DFT results

crystal  system  method  remark  result
am-InGaZnO4  O atom (bonded to 1 In, 1 Ga and 2 Zn; 1.84 Å from the defect) at interstitial H (charge +1; as a hydroxyl; nearest metals Zn at 2.2 Å, Ga at 2.3 Å, In at 2.4 Å, In at 2.6 Å and Zn at 2.7 Å)  r²SCAN  not checked against measurements; a learned potential made the glass; without the cell's charged background, about 0.2 eV higher per unit of positive charge; with the core hole its sign may differ  O 1s binding energy shift in the initial-state approximation, relative to the O mean in the pristine film 0.16 eV; initial-state O 1s core-level shift (CLS) from the same atom's binding energy in the pristine structure 0.21 eV
unsupported (101) nanosheet comprising 8 cationic layers of orthorhombic Pca21-HfO2  ε_biaxial = +1.5%, bare slab, polar axis ∥ [001]  one-shot HSE06 on r2SCAN+rVV10 orbitals and geometries  not checked against measurements; it may have no barrier to the lower form; only metastable; the k-mesh can miss a band edge  bulk-based EA of the positively polarized surface 0.34 eV; electron affinity E_vac − EC (bulk EC, surface with negative bound polarization charge) 2.45 eV
α-cristobalite SiO2(101) surface with 4.9 Si-CH3 groups per nm²  surface Si atom (bonded to 3 O and C; 1.7 Å below the surface's top heavy atom; one of 4 alike)  HSE06 ΔSCF on r2SCAN+rVV10 geometries  its lab check passed, but had no case like this  Si 2p3/2 core-electron binding energy (CEBE) relative to vacuum after calibration to a single measured line 107.06 eV; Si 2p3/2 binding energy shift relative to the substrate peak -0.40 eV
W at the Σ7 (0001) twist boundary in hexagonal close-packed Ru  replacing the most tightly squeezed ruthenium atom, one solute atom for every 1.33 nm²  r²SCAN  this method missed its lab check  impurity segregation energy with respect to the substitutional position in bulk Ru (negative = attractive) -0.04 eV